N2 adsorbate on RuAl(100), Al-terminated | detailed balance with unit sticking on rev-vdW-DF2 (remark: this method missed its lab check on binding energies) | common logarithm of the desorption rate coefficient k_des in s⁻¹ at 200 °C 9.8 | common logarithm of the desorption rate coefficient k_des in s⁻¹ at 300 °C 11.1 | common logarithm of the desorption rate coefficient k_des in s⁻¹ at 400 °C 11.9
gas-phase reaction HCl + Si(OH)(OSiH3)3 → H2O + SiCl(OSiH3)3, second reactant: a molecular model of a lone silanol; surface modeled: silica | ωB97X-D3(BJ) | H–Cl bond distance (reacting bond, first reactant) 1.28 Å | Mayer bond order (MBO) of the reactive H–Cl bond in the first reactant 0.99 | second reactant's reacting Si–O bond length 1.63 Å | BO_Mayer(Si–O) of the reacting bond in reactant 2 1.34 | net atomic charge of the reacting Si in reactant 2 by Hirshfeld partitioning 0.61 e
*CH3CH(CH3)O + *N2H4 → *CH3CH(CH3)OH + *NH2NH on the mixed N/Ti-terminated TiN(100) surface | harmonic transition-state theory on optB88-vdW//rev-vdW-DF2 (remark: the same calculation in rev-vdW-DF2 missed its lab check on barriers; a lower minimum lies just before the saddle) | lg(kf/s⁻¹) at 200 °C, site-normalised, unit coverages 7.1 | lg(kf/s⁻¹) at 300 °C, site-normalised, unit coverages 8.3 | lg(kf/s⁻¹) at 400 °C, site-normalised, unit coverages 9.1
a-MoO3 with 4.1 OH/nm² (Mo native oxide model), reaction O-H* + Hf(NEtMe)4 → O-Hf(NEtMe)3* + HNEtMe (Hf(NEtMe)4 = tetrakis(ethylmethylamido)hafnium), A = 1.46 nm², P = 10 Pa | transition-state theory on HSE06-D3(BJ)//r2SCAN+rVV10 (remark: r2SCAN+rVV10 missed its lab check on sticking probabilities; an electron probably moves on adsorption; an upper limit; no saddle was found; one patch of a glass that a learned potential made) | base-10 logarithm of the per-site net rate in s⁻¹ at 150 °C, assuming no competing reactions 4.1 | base-10 logarithm of the per-site net rate in s⁻¹ at 250 °C, assuming no competing reactions 4.1 | base-10 logarithm of the per-site net rate in s⁻¹ at 350 °C, assuming no competing reactions 4.0 | base-10 logarithm of the per-site net rate in s⁻¹ at 450 °C, assuming no competing reactions 4.0
reaction Co(acac)2(g) + 3 SiH2Cl2(g) → CoSi2(s) + CH3CHCHC(CH3)O(g) + CH3CCH(g) + SiCl2(g) + HCHO(g) + CO(g) + 4 HCl(g) + H2O(g), acac: acetylacetonate | rev-vdW-DF2 (remark: this method missed its lab check, putting depositions too far uphill) | E_elec(products) − E_elec(reactants) 6.72 eV | reaction free energy ΔG(T = 200 °C, pi = 1 bar for each gas) 2.05 eV | reaction free energy ΔG(T = 300 °C, pi = 1 bar for each gas) 1.15 eV | reaction free energy ΔG(T = 400 °C, pi = 1 bar for each gas) 0.24 eV
wurtzite AlN with B on 16.7% of the cation sites, (0001) film at -1% biaxial strain, one quasi-random Al40B8N48 cell, single domain | r2SCAN+rVV10 (remark: not checked against measurements) | stiffness tensor element c11 463 GPa | stiffness tensor element c12 164 GPa | stiffness tensor element c13 122 GPa | stiffness tensor element c33 417 GPa | stiffness tensor element c44 130 GPa
one Rh atom on free-standing monolayer 1H-TaS2 with O in place of one S of the upper face | r2SCAN+rVV10 on rev-vdW-DF2 geometries (remark: not checked against measurements; noisy, as this method makes the sheet falsely magnetic) | penetration barrier through the sheet from the most stable site 3.46 eV
monoclinic hafnium dioxide (P21/c), Hg at the Hf position (HgHf), total magnetization (μB): 1 for q = -3, 0 for q = -4, metastable minimum for q = -4 | HISS (remark: one charge is never the lowest (negative U); such values missed their lab check) | E_opt (vertical), electron photoionization to the conduction band from charge -4 2.94 eV
Mo(C6H6)2 adsorbed on Mo(111) | r2SCAN+rVV10//rev-vdW-DF2 (remark: the same calculation in rev-vdW-DF2 missed its lab check on binding energies) | Gibbs free energy change on adsorption (harmonic) at 200 °C and 10 Pa -0.58 eV | Gibbs free energy change on adsorption (harmonic) at 300 °C and 10 Pa -0.32 eV | Gibbs free energy change on adsorption (harmonic) at 400 °C and 10 Pa -0.07 eV
2×1-reconstructed Si(100) with each dimer atom terminated by one H, reaction Si-H* + MoO2Cl2 → Si-MoO2Cl* + HCl (ligand exchange on a hydrogen-ended surface), 1.18 nm² surface cell | transition-state theory on rev-vdW-DF2//r2SCAN+rVV10 (remark: not checked against measurements) | log10 of the number of barrier crossings per second per free site from the gas at 1 Torr, 100 °C -10.6 | log10 of the number of barrier crossings per second per free site from the gas at 1 Torr, 200 °C -8.1 | log10 of the number of barrier crossings per second per free site from the gas at 1 Torr, 300 °C -6.5 | log10 of the number of barrier crossings per second per free site from the gas at 1 Torr, 400 °C -5.3 | base-10 logarithm of the rate constant (s⁻¹) at 100 °C, with the adsorbed state as the initial state -3.2 | base-10 logarithm of the rate constant (s⁻¹) at 200 °C, with the adsorbed state as the initial state 0.2
hydroxylated (101) surface of α-cristobalite SiO2, 4.9 OH nm⁻², all single silanols, reaction O-H* + Si(nPr)(OMe)3 → O-Si(OMe)3* + C3H8 (first ligand exchange), 1.63 nm² surface cell | rev-vdW-DF2//r2SCAN+rVV10 (remark: r2SCAN+rVV10 missed its lab check on barriers; a higher saddle may lie on the way) | Ea (relative to the adsorbed state) 2.02 eV | relative energy of the transition state (zero = separated reactants) 0.97 eV | Eb,rev referenced to the adsorbed products 2.85 eV
Ga-Zn-O in the amorphous phase (Ga:Zn at. ratio 2:1), Ga atom (bonded to 4 O; 3.49 Å from the defect) at an O vacancy holding one H (charge -1; as H on metal; the missing O was bonded to 3 Ga; nearest metals Ga at 1.4 Å, Ga at 1.6 Å, Ga at 2.2 Å, Ga at 3.4 Å and Zn at 3.4 Å) | HSE06 on r2SCAN geometries (remark: such values missed their lab check; a learned potential made the glass; metals trap two of the electrons, and in HSE06 such forms are almost never as stable as charge +1; the sign means little, as η is near 1) | ⁷¹Ga C_Q -27.5 MHz
C in place of one Si atom 2.6 Å below the Si/Ti-terminated Ti5Si3(0001) surface | RPBE on rescaled rev-vdW-DF2 geometries (remark: the same calculation in rev-vdW-DF2 missed its lab check on pure metals) | substitutional defect formation energy (μ_C from gaseous CH4 minus 2 H2, μ_Si from bulk solid Si) 3.32 eV | seg. energy (ref. like site at depth 5.1 Å, negative favors this site) -0.11 eV
SiCl4 adsorbed on the clean InAs(110) surface, molecular adsorption, coverage 0.64 nm⁻² | HSE06-D3//r2SCAN+rVV10 (remark: the same calculation in r2SCAN+rVV10 missed its lab check; at best metastable, as a reacted form is lower in r2SCAN+rVV10) | E_ads (negative for stable adsorption) -0.69 eV
AbA-BcB-stacked parallel H-MoTe2 bilayer, biaxial strain of +1%, stacking sequence read from the bottom up, capital letters denote anions | LDA (remark: not checked against measurements) | interlayer spacing d (between the facing atomic planes) 3.298 Å | electrostatic potential jump from the vacuum below to the vacuum above -76.3 mV | interlayer shear mode of rigid layers 18.6 cm^-1 | interlayer breathing frequency ωLB in the rigid-layer model 25.8 cm^-1 | valence band splitting at the K point (top two bands) 91 meV | site-averaged interlayer electrostatic potential difference φ_upper − φ_lower -71.6 mV
O2 molecule at an interstitial site in amorphous InGaZnO with an In:Ga:Zn ratio of 2:1:1, at a site next to a void, relaxing in charge state 0 to triplet O2 with one O–In bond of 2.43 Å and the other O not bonded to any metal | r2SCAN (remark: a learned potential made the glass; not checked against measurements, and a related check on crystals missed; one site in one model) | transition level (2−/0) below Ec 0.39 eV | acceptor level (−/0) below Ec 0.61 eV | double acceptor level (2−/−) below Ec 0.17 eV